homoepitaxial Ir cluster of 2 atoms on Ir(111) (lowest flat-lying form) was studied in r2SCAN+rVV10, where its minimum Ir–Ir distance within the cluster equals 2.43 Å, its nearest-neighbour distance to surface Ir equals 2.44 Å, its net atomic charge summed over the cluster, Bader method equals -0.09 e, its cluster net spin magnetic moment from Hirshfeld analysis equals 0.6 Bohr magnetons and its E_adh, frozen free-cluster reference (positive = bound) equals 7.88 eV.

Within DD-PBE0 on HSE06 geometries, the Ta_{i} defect in beta-trisilicon tetranitride (charge -2, spin 1/2, about C1 symmetry, nucleus: Si with 4 N at 1.73 to 1.76 Å, 3.51 Å from the atom with the most spin) (remark: a lower, rearranged state exists; the isotropic part lacks core polarization) is found to have an isotropic ²⁹Si hyperfine parameter A_iso of -9.10 MHz and an A_dip(²⁹Si) (A∥ = A_iso + 2A_dip) of -0.30 MHz.

MoO2Cl2 adsorbed on amorphous InGaZnO4 with 6.9 OH/nm² (1.16 nm² cell) was studied in transition-state theory on HSE06-D3(BJ)//r2SCAN+rVV10 (remark: not checked against measurements; one patch of a glass that a learned potential made; the adsorbed molecule has a nearly broken bond; the slab has a lower form), where its Arrhenius activation energy of molecular desorption at 250 °C equals 1.96 eV, its decadic logarithm of the molecular desorption rate constant in s⁻¹ at 150 °C equals -4.1, its decadic logarithm of the molecular desorption rate constant in s⁻¹ at 250 °C equals 0.4, its decadic logarithm of the molecular desorption rate constant in s⁻¹ at 350 °C equals 3.4 and its decadic logarithm of the molecular desorption rate constant in s⁻¹ at 450 °C equals 5.6.

Within ωB97M-V/SMD//B3LYP-D4 with no outer waters, the [Ce(C2O4)2(H2O)4]⁻ anion in water (dodecahedral, doublet, ligand bound by 4 carboxyl O; ligand, in any protonation state: oxalate) is found to have a smallest Wiberg index between cerium and a coordinated carboxyl oxygen of 0.39, a maximum Ce–O(carboxyl) Wiberg bond index (WBI) of 0.43, a smallest WBI between Ce and a coordinated water molecule of 0.25 and a maximum cerium–water bond order (Wiberg) of 0.26.

Within CCSD(T)//ωB97X-D3(BJ), the loss of O⁻ from TaO(OH) on gas-phase electron attachment to leave neutral Ta(OH) (remark: not checked against measurements; spin-contaminated) is found to have a thermodynamic threshold energy at 0 K of 6.78 eV.

the gas-phase ion-pair formation e⁻ + AlH(PH3) → AlH⁻ + PH3⁺ + e⁻ was studied in r2SCAN-D4//ωB97X-D3(BJ) (remark: not checked against measurements), where its thermodynamic threshold energy at 0 K equals 9.62 eV.

the reaction PO* → O* + P* on Al-terminated θ-CuAl2(001) was studied in optB88-vdW//rev-vdW-DF2 (remark: the same calculation in rev-vdW-DF2 missed its lab check; the surface itself rearranges), where its activation barrier relative to the adsorbed reactant equals 0.39 eV.

Ta6S (P-1) (r2SCAN structure, axes a < c < b) was studied in PBEsol + Boltzmann transport with a constant mean free path (remark: not checked against measurements), where its three-axis-averaged transverse orbital Δρ/ρ(0) at Bℓ = 100 T nm (ℓ the mean free path) equals 4.0 %, its three-axis-averaged transverse orbital Δρ/ρ(0) at Bℓ = 1000 T nm (ℓ the mean free path) equals 98 %, its orbital Δρ/ρ (B ∥ I, three-axis average, Bℓ = 100 T nm) equals 2.3 % and its orbital Δρ/ρ (B ∥ I, three-axis average, Bℓ = 1000 T nm) equals 42 %.

Within DFT (LDA), Pca2₁ Hf0.5Zr0.5O2 ((101) film at -1% biaxial strain, one quasi-random Hf16Zr16O64 cell, single domain, axis 1 the long one and 3 along the polarization as counted from fluorite) (remark: not checked against measurements) is found to have an elastic constant C11 of 438 GPa, an elastic constant C22 of 403 GPa, an elastic constant C33 of 388 GPa, an elastic constant C23 of 140 GPa, an elastic constant C13 of 142 GPa and an elastic constant C12 of 187 GPa.

Within HSE06 (relaxed in HSE06), fluorine interstitial (F_i) in amorphous In-Zn oxide with In:Zn = 1:1 (at a site where it rests at charge -1 as a fluoride ion, with F bonded to In at 2.15 Å, Zn at 2.22 Å, Fermi level at the conduction band minimum, against ½F2) (remark: a learned potential made the glass; not checked against measurements; one site in one model) is found to have a formation energy of the defect in the -1 charge state of -2.85 eV.

Within scalar-relativistic ωB97M-V, an isolated pair of neutral Rh and Hg atoms (lowest electronic state found, relative to the separate atoms) (remark: not checked against measurements) is found to have a two-body interaction energy at 2.6 Å separation of -0.759 eV.

the aqueous cleavage of the In-O bond of In(OH)2(H2O)-OZn(OH)(H2O)2 (a cluster model of an oxide of In, Ga, Zn or Sn, such as IGZO or ITO) by oxalic acid (3 further explicit waters, etchant at 1 mol/L, a path on which the metal first binds the new group) was studied in r2SCAN-D4/SMD//B3LYP-D4 (remark: this method missed its lab check; the metal has fewer neighbors than in many solids, so may react far more easily than its film; the metal may hold too few waters; ωB97M-V's barriers on metals are below measured ones; forms with a further bridge, which can be much lower, were left out), where its ΔG‡ at 25 °C (maximum rise in G from the reactants or any prior minimum) equals 40.5 kJ/mol and its base-10 logarithm of the per-bond Eyring rate in s⁻¹ at 25 °C and an etchant concentration of 1 mol L⁻¹ equals 5.7.